{"compound": "diamond cubic elemental silicon", "system": "N_i-Ge_Si complex, charge +1, Cs symmetry, local vibrational mode: the highest of 2, mainly a stretch of Si-N", "method": "RPBE at r²SCAN's lattice", "harmonic mode frequency ω (64-site supercell, Brillouin zone sampled at one point) [cm^-1]": 850}
{"compound": "a free-standing (111) film of 5 cation layers cut from polar orthorhombic (Pca21) ZrO2", "system": "polar axis c, with 5 H2O taken up on each face per 46 Å² cell", "method": "one-shot HSE06 on r²SCAN+rVV10 orbitals and geometries", "remark": "not checked against measurements; some molecules are loosely bound and turn easily; sensitive to the arrangement of H", "IP − IP_bare (each from the bulk valence band edge and averaged over both faces) [eV]": -0.99}
{"compound": "removal of one neutral chlorine atom from gaseous V(SiH3)Cl3⁻ to leave V(SiH3)Cl2⁻", "method": "ωB97M-V//ωB97X-D3(BJ)", "remark": "not checked against measurements; unsure, as CCSD(T) disagrees", "dissociation energy at 0 K [eV]": 4.16}
{"compound": "dissociative attachment process e + GeFCl → Cl⁻ + GeF in the gas phase", "method": "PBE0-D3(BJ)//ωB97X-D3(BJ)", "remark": "not checked against measurements", "thermochemical reaction threshold ΔE(0 K) [eV]": 0.70}
{"compound": "the gas-phase ion-pair formation e⁻ + MoMeF → MoF⁺ + CH3⁻ + e⁻", "method": "ωB97M-V//ωB97X-D3(BJ)", "remark": "not checked against measurements", "thermochemical reaction threshold ΔE(0 K) [eV]": 10.25}
{"compound": "(102)-oriented Rh2Si surface", "space_group": "Pnma, no. 62", "system": "outer planes as cut: Si/Si2/Si/Rh at depths of 0.0/0.2/0.4/0.6 Å, axes: 5.5 × 3.9 × 7.4 Å", "method": "r²SCAN+rVV10//rev-vdW-DF2", "remark": "not checked against measurements", "surface energy σ (at mid-range chemical potentials) [J/m²]": 2.45}
{"compound": "a-SiO2 (4.1 OH/nm²)", "system": "Cl atom (in a molecule with no bond to the surface; bonded to Si; accepting 2 H bonds from O) of intact adsorbed SiMe3Cl, surface coverage 0.69 nm⁻²", "method": "r²SCAN+rVV10", "remark": "one small patch, and a learned potential made the glass; the surface is metastable, as it has a lower form", "bond length d(Cl-Si) [Å]": 2.15, "minimum H···A hydrogen-bond distance with this atom as acceptor A and O as donor [Å]": 2.22, "vertical distance above the highest heavy atom of the adsorbate-free surface [Å]": -0.7}
{"compound": "a-HfO2 (6.7 OH/nm²)", "system": "tetrakis(dimethylamido)hafnium adsorbed on a full inhibitor layer of benzenethiol (bound by PhSH + OH* → C6H5S* + H2O; 4.2 per nm²), A = 1.19 nm² per cell", "method": "rev-vdW-DF2//r²SCAN+rVV10", "remark": "not checked against measurements; one patch of a glass that a learned potential made", "molecular adsorption energy, E(surface + molecule) − E(surface) − E(molecule) [eV]": -0.69}
{"compound": "gaseous MoO(OEt)⁻", "system": "triplet, anion of: ethoxooxomolybdenum", "method": "PBE0-D3(BJ)//ωB97X-D3(BJ)", "change in electronic energy from triplet to quintet [eV]": 0.23}
{"compound": "amorphous In-Ga oxide (In:Ga = 2:1)", "system": "O atom (of those within 4 Å) whose 1s level changes most at interstitial H (charge -1)", "method": "LAK ΔSCF on r²SCAN geometries", "remark": "not checked against measurements; a learned potential made the glass; some sites include a lasting rearrangement of the glass; most sites probably have a lower form", "1σ scatter in ΔE_B(O 1s) over 8 sites [eV]": 0.36}
{"compound": "amorphous InGaO_x (In/Ga = 1/2)", "system": "Ga atom (bonded to 4 O; 3.01 Å from the defect) at an O vacancy holding one H (charge +1; as H on metal; the missing O was bonded to 2 In and 1 Ga; nearest metals Ga at 1.9 Å, In at 2.2 Å, In at 2.4 Å, Ga at 3.0 Å and Ga at 3.4 Å)", "method": "r2SCAN", "remark": "such values missed their lab check; a learned potential made the glass", "C_Q(⁷¹Ga) [MHz]": -12.0, "electric field gradient asymmetry parameter": 0.61}
{"compound": "fluorinated bixbyite Y2O3(111) at a bridging F coverage of 3.1 nm⁻²", "system": "surface O atom (bonded to 4 Y; 1.8 Å below the surface's top heavy atom; one of 12 alike)", "method": "HSE06 ΔSCF on r²SCAN+rVV10 geometries", "remark": "its lab check passed, but had no case like this", "vacuum-referenced O 1s core-level binding energy calibrated against one experimental peak [eV]": 533.80, "oxygen 1s core-electron binding energy shift (ΔCEBE) from the same level in the substrate [eV]": -0.12}
{"compound": "reaction Rh(acac)(CO)2* + O* → Rh(CO)2* + CH3C(O)2CHC(CH3)O* on Rh(111)", "system": "acac: acetylacetonate", "method": "RPBE//rev-vdW-DF2", "remark": "the saddle is only one stage's, and another may be higher; DFT didn't follow the whole path", "E_act vs. separately adsorbed reactants [eV]": 1.61}
{"compound": "amorphous multicomponent oxide with In, Ga and Zn cations in a mole ratio of 3:1:1", "system": "O atom (bonded to 3 In and 1 Ga at 1.87 to 2.34 Å), melt-quench model no. 4, without defects", "method": "HSE06 on r²SCAN geometries", "remark": "such values missed their lab check; a learned potential made the glass", "oxygen-17 quadrupolar coupling C_Q [MHz]": 2.71}
{"compound": "hafnon (hafnium(IV) silicate)", "system": "H_i-Vac_Si complex, charge -3, atom: Hf with 8 O at 2.01 to 2.59 Å, 2.7 Å from the defect", "method": "r²SCAN ΔSCF", "remark": "such values missed their lab check, which had only other elements; the frozen core may make Hf's shifts 10 to 20% too large", "Hf 4f XPS chemical shift relative to the defect-free host [eV]": -1.70, "initial-state component of the hafnium 4f XPS chemical shift, referenced to the defect-free host [eV]": -1.70, "final-state relaxation contribution to the Hf 4f BE shift from the perfect-lattice value [eV]": 0.00}
{"compound": "indium gallium zinc oxide", "space_group": "P2/m, no. 10", "system": "point defect Ag_Ga, ordered cations, ground-state configuration in each charge state", "method": "DD-r²SCAN", "remark": "not checked against measurements", "algebraically smallest eigenvalue of P_ij, the elastic dipole tensor, in the 0 charge state (positive if the crystal expands) [eV]": 4.1, "intermediate eigenvalue of the elastic dipole tensor in charge state 0 (positive for lattice expansion) [eV]": 10.4, "maximum eigenvalue of the elastic dipole tensor P_ij for q = 0 (positive = expansive) [eV]": 11.8}
{"compound": "Mo(cyclo[CCHCHCHCHCH])(C6H6) adsorbed on Mo/N-terminated β-Mo2N(001)", "method": "rev-vdW-DF2", "remark": "this method missed its lab check", "formation energy w.r.t. Mo(s) + CH4(g) + H2(g) [eV]": 10.08}
{"compound": "the gas-phase dissociative ionization e⁻ + Ta(CF3)F4 → TaF4 + CF3⁺ + 2 e⁻", "method": "B2GP-PLYP-D3(BJ)//ωB97X-D3(BJ)", "remark": "not checked against measurements", "thermochemical reaction threshold ΔE(0 K) [eV]": 11.77}
{"compound": "CoSi", "space_group": "P213", "system": "(201) surface, outer planes as cut: Co/Co/Co/Co at depths of 0.0/0.2/0.6/0.7 Å", "method": "rev-vdW-DF2", "remark": "not checked against measurements", "surface energy σ (at mid-range chemical potentials) [J/m²]": 3.30, "surface energy σ (Si-poor limit) [J/m²]": 2.98, "surface energy σ (Si-rich limit) [J/m²]": 3.61}
{"compound": "gaseous Hf(NH2)(NMe2)3", "system": "name: amidotris(dimethylamido)hafnium", "method": "ωB97M-V//ωB97X-D3(BJ)", "remark": "not checked against measurements", "vertical IP [eV]": 7.64, "IE_ad [eV]": 7.01}
{"compound": "La2Ni3", "space_group": "Cmce", "system": "r2SCAN structure, axes a < c < b", "method": "HSE06", "ballistic conductance per unit area across the (111) plane [×10¹⁵ S/m²]": 0.390}
{"compound": "isolated neutral Na–Zr diatomic system", "system": "lowest-energy state found, separate α and β spatial orbitals", "method": "scalar-relativistic r²SCAN", "number of unpaired electrons (n_α − n_β) at r = 0.2 Å": 1, "number of unpaired electrons (n_α − n_β) at r = 0.25 Å": 1, "number of unpaired electrons (n_α − n_β) at r = 0.3 Å": 1, "number of unpaired electrons (n_α − n_β) at r = 0.35 Å": 1, "number of unpaired electrons (n_α − n_β) at r = 0.4 Å": 1, "number of unpaired electrons (n_α − n_β) at r = 0.45 Å": 1}
{"compound": "rutile ZnF2", "space_group": "P42/mnm", "method": "rev-vdW-DF2", "remark": "not checked against measurements", "Gibbs free energy of formation at 200 °C from solid Zn and F2 gas at 1 bar (harmonic approximation) [eV/atom]": -2.115, "Gibbs free energy of formation at 300 °C from solid Zn and F2 gas at 1 bar (harmonic approximation) [eV/atom]": -2.060, "Gibbs free energy of formation at 400 °C from solid Zn and F2 gas at 1 bar (harmonic approximation) [eV/atom]": -2.005}
{"compound": "pristine (110) facet of InP", "system": "reaction H2S(g) → SH* + H* (dissociative adsorption; SH goes to the In atom and H to the P atom) at two top atoms that surface each other across a trough (bare In and bare P), in-plane supercell area of 1.47 nm²", "method": "transition-state theory on RPBE//r²SCAN+rVV10", "remark": "r2SCAN+rVV10 missed its lab check on barriers", "log10 k for the surface reaction of the adsorbed reactant (k in s⁻¹, 400 °C)": 11.7, "log10 k for the surface reaction of the adsorbed reactant (k in s⁻¹, 550 °C)": 11.9, "log10 k for the surface reaction of the adsorbed reactant (k in s⁻¹, 700 °C)": 12.0}
{"compound": "gaseous Ru(CO)4(N2)⁻", "system": "doublet, in loosely held pieces, anion of: tetracarbonyl(dinitrogen)ruthenium", "method": "ωB97X-D3(BJ)", "shortest Ru–C distance [Å]": 1.857}
{"compound": "copper dialuminide", "space_group": "I4/mcm, no. 140", "system": "H-O interstitial pair, structure: θ phase, supercell: 96 sites, pair distance: 2.90 Å, shared host neighbours: none, H coordination: 2 Al, O coordination: 4 Al", "method": "RPBE on rescaled r²SCAN geometries", "remark": "not checked against measurements", "binding energy E_b (positive values indicate an attractive interaction) [eV]": 0.051}
{"compound": "interstitial H at the Σ9 (221)[1-10] symmetric tilt grain boundary in fluorite CoSi2", "system": "area per solute atom of 1.27 nm²", "method": "RPBE", "remark": "not checked against measurements", "E_seg,min (bulk interstitial reference in CoSi2, negative = bound) [eV]": -0.63}
{"compound": "NbN", "space_group": "P-6m2", "system": "Mo migration by the vacancy mechanism, on Nb's site, paired with a vacancy of Nb", "method": "PBEsol on r²SCAN geometries", "remark": "not checked against measurements; activation energies built on it missed their lab check", "migration barrier E_m (∥ [001]) [eV]": 3.29, "upper limit on the migration energy for diffusion in all three dimensions [eV]": 3.57, "maximum saddle-point energy of the dopant-moving jumps, with the lowest dopant–vacancy pair as zero [eV]": 1.67}
{"compound": "gas-phase dissociative ionization e⁻ + Ta(SiMe3)Cl4 → TaCl4 + SiMe3⁺ + 2 e⁻", "method": "PBE0-D3(BJ)//ωB97X-D3(BJ)", "remark": "not checked against measurements", "thermochemical reaction threshold ΔE(0 K) [eV]": 8.30}
{"compound": "WCl6 adsorbed on bare anatase TiO2(101)", "system": "coverage 0.86 per nm², reacted: split into WCl5 (on O and Ti) and Cl (on Ti), 1 W-Cl bond opened", "method": "r²SCAN+rVV10", "remark": "not checked against measurements; other products may be lower", "reactive adsorption energy E_ads vs. gas-phase adsorbate (more negative = stronger binding) [eV]": -1.80}
{"compound": "gas-phase dissociative attachment (e + TiCl(NH2)2 → NH2⁻ + TiCl(NH2))", "method": "ωB97M-V//ωB97X-D3(BJ)", "remark": "not checked against measurements", "thermochemical reaction threshold ΔE(0 K) [eV]": 3.30}
{"compound": "wurtzite AlN", "space_group": "P63mc", "system": "interstitial H, charge 0, spin 1/2, about C3v symmetry, nucleus: Al with 4 N at 1.88 to 1.90 Å, 3.69 Å from the atom with the most spin, mean of 3 alike", "method": "PBEsol on HSE06 geometries", "remark": "this charge is never the stable one", "²⁷Al C_Q [MHz]": 1.79, "atomic spin population (Voronoi partitioning) [electrons]": 0.004}